| Formula | Space group | Theory | Remark | Total magnetic moment per atom [μB/atom] |
|---|---|---|---|---|
| Ho3Ni6Ga2 | Im-3m | r²SCAN | 4f moments left out | 0.0 |